{"compound": "hexagonal dinickel germanide", "space_group": "P63/mmc", "method": "r2SCAN", "mean density of states in a window of roughly ±0.4 eV centred on EF [states/eV per atom]": 0.538}